According to r2SCAN meta-GGA, NbAuBi (I4/mmm) has a mean interband ε2 from 800 to 2500 nm of 27.
According to r2SCAN meta-GGA, La2CuZn3Al4 (P-4m2) has a permittivity at 633 nm (ε1) of -0.24 and a permittivity at 633 nm (ε2) of 23.
According to r2SCAN+rVV10, C8H4KNO2 (P21/c) has an energy above hull of 187 meV/atom, a cohesive energy of 5.53 eV/atom and a density of 1.72 g/cm³.
According to r2SCAN meta-GGA, W2RhB2 (Immm) has an energy of formation of -0.4 eV/atom.
According to r2SCAN meta-GGA, TaW2 (C2/m) has a volume of 16 Å³/atom.
According to r2SCAN meta-GGA, V3Mo2 (R-3m) has a volume of 14 Å³/atom.
At the r2SCAN+rVV10 level, Nb2Te3Se (P-6m2) shows a mean Bader charge (Nb) of 1.29 e, a mean Bader charge (Te) of -0.59 e and a mean Bader charge (Se) of -0.81 e.
At the r2SCAN shifted to the HSE06 gap level, Ba8Cr3N8 (C2/m) shows a refractive index at 589 nm (at 42° from a) of 2.64, a refractive index at 589 nm (at 27° from c) of 2.82 and a refractive index at 589 nm (at 12° from b) of 3.03.
According to r2SCAN meta-GGA, MnFe3Co4 (P4/mmm) has a states at the Fermi level per eV per atom of its element (Mn 3d) of 0.19, a states at the Fermi level per eV per atom of its element (Fe 3d) of 0.089 and a states at the Fermi level per eV per atom of its element (Co 3d) of 0.075.
According to r2SCAN+rVV10, RbPuSiSe4 (P-1) has a volume of 29 Å³/atom.
At the r2SCAN meta-GGA level, MgNiZn11 (C2/m) shows a colour CIELAB (L*) of 87, a colour CIELAB (a*) of 2, a colour CIELAB (b*) of -2 and a colour CIELAB (C*) of 3.
At the r2SCAN meta-GGA level, Co4RhPd (F-43m) shows a reflectance (450 nm) of 58 %, a reflectance (550 nm) of 58 %, a reflectance (633 nm) of 59 % and a reflectance (650 nm) of 59 %.